Formula	Space group	Method	Result
rhombohedral Co3 O6 Te1	R3, rhombohedral	r2SCAN+U	magnetic moment 0.00 μB/atom
orthorhombic C8H8Cl4N4Zn	Cmcm, orthorhombic	r2SCAN+SOC	valence spin splitting 0.00 meV; valence spin splitting coefficient α 0.00 eV Å; conduction spin splitting 0.00 meV; conduction spin splitting coefficient α 0.00 eV Å
tetragonal Fe1 Pt2 Rh9	P4/mmm, tetragonal	r2SCAN	field gradient Vzz (Fe) -0.95 ×10²¹ V/m²; field gradient's asymmetry (Fe) 0.00
tetragonal In1 Sc2 Y1	I-4m2, tetragonal	r2SCAN	site moments (Y) 0.33 μB; site moments (In) -0.04 μB